First-principles data

Crystal; Symmetry; Case; Theory; Remark; Result
Ir(111) (clean); -; "band of the rock of CH3 bonded to Si (the highest in wavenumber of 3 such; 3 modes per cell) at the reacting site before the step SiMe3* → SiMe2* + Me* (earlier: SiMe3(NMe2) dissociates at its bond to NMe2), 1.0 nm² cell"; rev-vdW-DF2; not checked against measurements; IR intensity per cell with the field normal to the surface 44 km/mol
Si(100)-(2×1):Cl with Cl–Si–Si–Cl dimers; -; "C atom (in C2H2; bonded to H and C, and to Cl of the surface) of reacted C2H2 (turned into C2H2Cl (with Cl from the slab, on Si)), coverage 0.85 per nm²"; r2SCAN ΔSCF on r2SCAN+rVV10 geometries; "other products may be lower; less sure, as electrons probably drifted into a level that the hole pulls down"; EB(C 1s) (adsorbate-free surface E_vac = 0, calibrated to one experimental line) 290.78 eV
O loss from WOF4* to give WF4* and O* on the Si-terminated (112) facet of tetragonal-phase WSi2 already carrying 18.5 W adatoms per nm²; -; 1.24 nm² cell; rev-vdW-DF2; "this method missed its lab check on clean surfaces' barriers; the barrier may be too high, as the path starts above the reactants' lowest state; the surface itself rearranges; the layer is metastable; further bonds break past the saddle"; apparent activation energy relative to the gas-phase reactant -4.54 eV
SiO2(101) (α-cristobalite, 4.9 single silanols/nm²); -; "band of the O-H stretch of OH bonded to Hf (the 3rd highest in wavenumber of 3 such; one mode per cell) at the reacting site before the step Hf-O-H* + Ti(OMe)4 → Hf-O-Ti(OMe)3* + MeOH (earlier: HfCl4 binds at O-H and loses Cl as HCl, then H2O replaces the grafted group's Cl with OH, releasing HCl (three times)), 1.6 nm² cell"; r2SCAN+rVV10; -; "mean bond length ⟨r⟩ of the stretching bonds 0.962 Å; longitudinal Cartesian force constant between the bonded atoms 49.6 eV/Å²"
Si nitride Si-N scission by HF (SiF3-N(SiH3)2 cluster, aqueous phase); -; 4 further explicit waters, etchant at 1 mol/L, associative path; PBE0-D3(BJ)/SMD//B3LYP-D4; this method missed its lab check; "complexation free energy at 25 °C (reactant complex minus separated reactants) 37.1 kJ/mol; ΔG(INT1, adduct) at 25 °C relative to separated reactants -2.3 kJ/mol; Gibbs free energy of the second transition state (H transfer) relative to the separated reactants at 25 °C 20.7 kJ/mol; second-intermediate free energy referenced to the free reactants (adduct, 25 °C) 14.1 kJ/mol; free-energy change at 25 °C on going from the isolated reactants to the third transition state (formation of the Si-O bond) 28.3 kJ/mol; relative Gibbs energy of intermediate 3 (adduct, 25 °C, separated reactants = 0) -18.3 kJ/mol"
monoclinic (P21/c) HfO2 with La on 6.25% of the cation sites and H on 3.12% of the anion sites; -; stress-free, one quasi-random Hf30La2O62H2 cell; HSE06; not checked against measurements; calculated energy gap (counting any defect levels) 5.77 eV
amorphous In-Zn-O with In:Zn = 1:1; -; "O atom (bonded to 3 In and 1 Zn; 3.47 Å from the defect) at an O vacancy (charge +2; the missing O was bonded to 3 In and 1 Zn; nearest metals In at 2.0 Å, Zn at 2.2 Å, In at 2.4 Å, In at 2.5 Å and In at 3.5 Å)"; r2SCAN; "such values missed their lab check; a learned potential made the glass"; "¹⁷O quadrupole coupling C_Q (eQV_zz/h) 1.68 MHz; quadrupole asymmetry parameter η 0.73"
HfZrO4; Pc; Ti on Hf's site next to Y on Hf's site, polar orthorhombic phase, Hf and Zr in alternate (001) planes, charge -1, atom: O with 1 Ti at 1.82 Å, 1 Zr at 2.24 Å and 1 Y at 2.34 Å, 1.8 Å from the defect; r2SCAN; -; "ground-state partial charge on oxygen from Bader analysis -1.23 e; change in O Bader charge relative to the perfect crystal 0.09 e"
amorphous In-Ga-Zn-O (In:Ga:Zn = 1:4:1); -; "Ga atom (bonded to 5 O; 3.79 Å from the defect) at an O vacancy (charge 0; the missing O was bonded to 3 In and 1 Ga; nearest metals Ga at 1.6 Å, In at 1.8 Å, In at 2.6 Å, In at 2.7 Å and Ga at 3.2 Å)"; HSE06 on r2SCAN geometries; "such values missed their lab check; a learned potential made the glass"; ⁷¹Ga QCC (C_Q) -12.9 MHz
glassy InGaZnO4; -; "H atom (neighbours Ga at 1.54 Å (which has 3 O); nearest O at 2.39 and 2.78 Å) at an O vacancy with one H 2.3 Å away (charge -1; as H on metal; the missing O was bonded to 1 In and 2 Ga; the metals nearest to the vacant site are Ga at 1.5 Å, Zn at 1.6 Å, Zn at 2.3 Å, Ga at 2.5 Å and Ga at 3.0 Å)"; HSE06 on r2SCAN geometries; "such values missed their lab check, which had only other elements; a learned potential made the glass; metals trap two of the electrons, and in HSE06 such forms are almost never as stable as charge +1"; "²H quadrupolar coupling constant (C_Q) 0.077 MHz; quadrupole asymmetry parameter η 0.09"
ferroelectric orthorhombic HfO2; -; (Ti(Hf)–H(i)) defect complex, charge -3, spin 1, about C1 symmetry, nucleus: Hf with 7 O at 2.04 to 2.28 Å, 3.51 Å from the atom with the most spin; PBEsol on HSE06 geometries; "hardly checked against measurements for such a metal; the electron may be partly the host's own; the isotropic part lacks core polarization"; "isotropic hyperfine coupling constant of ¹⁷⁷Hf 2.12 MHz; dipolar ¹⁷⁷Hf hyperfine coupling constant T (A∥ = a_iso + 2T) 0.15 MHz"
N2O adsorbed on fluorinated bixbyite In2O3(111) with 3.4 bridging F per nm²; -; coverage 0.56 per nm², intact; rev-vdW-DF2//r2SCAN+rVV10; not checked against measurements; electronic adsorption energy ΔE_ads, exothermic negative -0.32 eV
Mo(110) (clean); -; "band of the antisymmetric Mo-O stretch of O bonded to three Mo (the lower in wavenumber of 2 such; one mode per cell) at the reacting site after the step OMe* → O* + CH3* (earlier: OMe is adsorbed alone), 1.1 nm² cell"; rev-vdW-DF2; the product may have lower forms; mean bond length ⟨r⟩ of the stretching bonds 2.079 Å
solution-phase reaction CH3C(O)OOH + SiF(OH)2(CH3) → CH3COOH + SiF(OH)2(OCH3) (solvent: water); -; undissociated molecules at 1 mol/L in pure water, no explicit solvent; ωB97M-V/SMD//B3LYP-D4; checked against only a few measurements; "reaction Gibbs energy ΔrG at 25 °C -324.0 kJ/mol; ΔE_elec of reaction -333.6 kJ/mol"
reaction of aqueous HF with the B(NH2)2–NHB(NH2)2 cluster (BN model) breaking the B–N bond; -; 3 further explicit waters, etchant at 1 mol/L, associative path; ωB97M-V/SMD//B3LYP-D4; "this method missed its lab check; in ωB97M-V/SMD it lies below a neighboring minimum, so is no barrier from that side"; "Gibbs free energy of the second transition state (H transfer) relative to the separated reactants at 25 °C 25.6 kJ/mol; free energy of the H-transfer transition state TS3 relative to the isolated reactants at 25 °C 23.0 kJ/mol"
Ta; P42/mnm, no. 136; iron interstitial migration; RPBE on r2SCAN geometries; not checked against measurements; solution energy at the highest saddle point, relative to bulk Fe 2.64 eV
α-Al2O3(1-102) after hydroxylation, with 4.1 OH/nm² in terminal and 4.1 OH/nm² in bridging positions; -; "surface O atom (bonded to 2 H and Al; donating an H bond to Cl; 0.2 Å above the adsorbate-free surface's top heavy atom) beside intact adsorbed HfCl4, coverage 0.82 per nm²"; r2SCAN+rVV10; a bond of the surface opens; "shortest O-H bond distance 0.97 Å; longest O-H bond distance 0.98 Å; O-Al bond distance 1.91 Å; H···acceptor distance of the hydrogen bond donated to Cl 2.27 Å"
amorphous HfO2 between TiN(001) electrodes; -; "O atom (bonded to 3 Hf at 2.04 to 2.13 Å; 2.0 Å from the defect's centre; 3.5 Å into the amorphous HfO2 from the electrode's outer plane) at interstitial H (1.6 Å into the amorphous HfO2 from the electrode's outer plane) in a stack"; r2SCAN ΔSCF; "atoms' shifts narrowly missed their lab check; one small model of the interface; the stack has a lower, rebuilt form; includes a wider rearrangement of the stack; atoms move off their sites; the shift's zero is unsure by a few tenths of an eV"; ΔEB(O 1s) relative to the mean EB 3 to 5.5 Å from the metal in amorphous HfO2 without the defect -0.32 eV
the reaction SiCl2F2* → SiClF2* + Cl* on Co/Si-terminated CoSi2(110); -; -; rev-vdW-DF2; -; "dTS(Si-Cl), breaking bond 2.13 Å; imaginary frequency of the transition state (magnitude, rigid slab) 111 cm^-1; net Bader charge of the adsorbate at the transition state -0.24 e; ZPE correction to Ea,fwd -0.02 eV"
Co at the Cu/α-Al2O3 coincidence phase boundary, (111) plane of Cu against the O-terminated (0001) plane of α-Al2O3; -; one solute atom per 0.72 nm², matched at 13:4 surface cells, rotated by 13.9°, Al2O3 strained by -4.2% and -4.2%; r2SCAN; "not checked against measurements; an idealized interface, with no sites tried inside the Al2O3; the host has moments that may be an artifact"; solute segregation energy to the lowest-energy site from a substitutional site in bulk Cu (negative if bound) -1.42 eV
aqueous cleavage of the Ge-O bond of Ge(GeH3)3-OH (a cluster model of germanium) by F⁻; -; 3 further explicit waters, etchant at 1 mol/L, associative path; r2SCAN-D4/SMD//B3LYP-D4; this method missed its lab check; ΔG of the product complex vs. separated reactants (25 °C) 73.0 kJ/mol
H_i near the SiO2/4H-SiC(11-20) interface; -; 2.2 Å into the amorphous SiO2 from interface 1, bonded to 1 O at charge +1, bonded to 1 O at charge -1; TASK; "one site in one model; shallow levels aren't counted; includes a wider rearrangement of the stack; the defect moves or rebonds away from this site; the H stays a proton, with its electrons on the stack's own atoms; its depth differs with its charge"; "equilibrium defect charge at EF − EV = 0, referenced to the 4H-SiC valence band 1 e; q(EF = EC), 4H-SiC -1 e"
amorphous In-Ga oxide (In:Ga = 1:1); -; "O atom (bonded to 1 In and 2 Ga; 3.46 Å from the defect) at an O vacancy holding two H (charge +2; as one H on metal and a hydroxyl; the missing O was bonded to 3 In and 1 Ga; nearest metals In at 2.0 Å, In at 2.2 Å, Ga at 2.4 Å, In at 2.8 Å and In at 3.8 Å)"; r2SCAN; "such values missed their lab check; a learned potential made the glass"; "¹⁷O quadrupole coupling C_Q (eQV_zz/h) 4.30 MHz; quadrupole asymmetry parameter η 0.50"
IrAl3; P63/mmc, no. 194; freestanding 1.07 nm thick membrane with (11-20) surface orientation, made, 5 atomic layers, 300 K, current along [0001]; PBEsol + non-self-consistent spin-orbit coupling on rescaled r2SCAN geometries; not checked against measurements; "ballistic electrical conductance per unit width with a rigid -0.2 eV shift of the Fermi level 3.47 G₀/nm; ballistic electrical conductance per unit width with a rigid -0.1 eV shift of the Fermi level 3.19 G₀/nm; ballistic electrical conductance per unit width with a rigid +0.1 eV shift of the Fermi level 3.15 G₀/nm; ballistic electrical conductance per unit width with a rigid +0.2 eV shift of the Fermi level 3.47 G₀/nm"
amorphous In-Ga-Zn oxide (In:Ga:Zn = 1:1:2); -; O atom (neighbours Ga at 1.85 Å (which has 4 O), Ga at 1.87 Å (4 O), Zn at 1.90 Å (4 O)), defect-free, quenched sample 7, 1 eV broadening, energy scale calibrated to ZnO's measured peak; r2SCAN with half a core hole; "such values missed their lab check; a learned potential made the glass"; "oxygen K-edge XAS onset (0.25 Mb cross-section threshold) 532.82 eV; center of gravity of the O K-edge absorption from 528 to 548 eV 539.01 eV; position of the 1st of 3 absorption peaks at the O K edge 537.2 eV; energy position of oxygen K-edge XANES peak 2 of 3 542.0 eV; O K-edge photoabsorption peak location (no. 3 of 3) 545.5 eV"
MgZnO2:Ge (space group Pmc2₁) with Ge substituting 12.5% of Mg, [Ge_Mg] = 2.6×10²¹ cm⁻³; -; ordered alloy, periodic array of neutral dopants, at the undoped r2SCAN lattice, no spin-orbit coupling; HSE06 on r2SCAN geometries; "not checked against measurements; the host is distorted throughout the cell; the conduction band edge is ill-defined"; "change in energy on doping of the lowest level arising from the conduction band edge splitting -2.457 eV; spectral weight of the lowest level of the split conduction band edge 30 %; dopant-induced shift of the second-lowest CBM sublevel 0.810 eV; spectral weight of the second-lowest level of the split conduction band edge 63 %"
amorphous In-Ga-Zn-O (In:Ga:Zn = 5:1:6); -; Zn atom (bonded to 4 O at 1.91 to 1.97 Å), defect-free, quenched sample 5; HSE06 on r2SCAN geometries; "such values missed their lab check; a learned potential made the glass"; ⁶⁷Zn quadrupolar coupling constant C_Q 13.4 MHz
hexagonal La2O3; -; (N(O)–Zr(La)) defect complex, charge +3, spin 1/2, on the O site with 4 La at a mean 2.39 Å, about C1 symmetry, nucleus: N with 1 O at 1.36 Å, 1 Zr at 2.25 Å and 3 La at 2.57 to 3.26 Å, part of the defect and with the most spin; r2SCAN on HSE06 geometries; in a test radical the isotropic part was over 25% off the all-electron value; "¹⁴N isotropic hyperfine coupling constant 44.1 MHz; ¹⁴N anisotropic hyperfine constant b (A∥ = a + 2b) 34.1 MHz"
amorphous In-Ga-Zn-O (In:Ga:Zn = 10:1:1); -; 60 In atoms, defect-free, quenched sample 5; r2SCAN; "not checked against measurements; a learned potential made the glass"; "initial-state contribution to the indium 1s binding-energy shift, averaged over the 31 atoms bonded to 5 O and referenced to the average of all indium atoms 0.09 eV; initial-state contribution to the indium 1s binding-energy shift, averaged over the 29 atoms bonded to 6 O and referenced to the average of all indium atoms -0.10 eV"
α-Ga2O3 (R-3c) with a 6.25% Nb fraction on the Ga sublattice (2.6×10²¹ cm⁻³); -; periodic array of neutral dopants, at the undoped r2SCAN lattice; r2SCAN; "the same calculation in HSE06 missed its lab check; dopant states pin the Fermi level, so the carrier count is an estimate"; SOC-induced change in the optical effective mass (undoped host, rigid-band approximation, same electron concentration) 0.0 %
aqueous Ga-As scission with HF as the etching species (Ga(OH)2(H2O)-AsH2 cluster for GaAs); -; 1 further explicit water, etchant at 1 mol/L, a path on which the metal first binds the new group; DLPNO-CCSD(T)/CBS//B3LYP-D4 plus ωB97M-V/SMD solvation; "this method missed its lab check; the change with temperature is unreliable; the metal has fewer neighbors than in many solids, so may react far more easily than its film; the metal may hold too few waters; ωB97M-V's barriers on metals are below measured ones"; log10(k_Eyring/s⁻¹) per bond at 80 °C with 1 mol/L etchant 0.6
OSG network (SiCOH) of composition Si30C10O55H30 with a third as many CH3 groups as silicon atoms; -; reaction Si-O + H2S → Si-SH + H-O of one molecule with one Si-O bond, at one 1.62 Å bond picked as typical, with the attacked Si bonded to 4 O, and the leaving O to 2 Si at an angle of 136° to the bond; rev-vdW-DF2 on r2SCAN+rVV10 geometries; "the same calculation in r2SCAN+rVV10 missed its lab check on reaction energies; the glass is a bond-switching model"; ΔEr with respect to the isolated gas molecule and the empty glass host (exothermic if < 0) 1.11 eV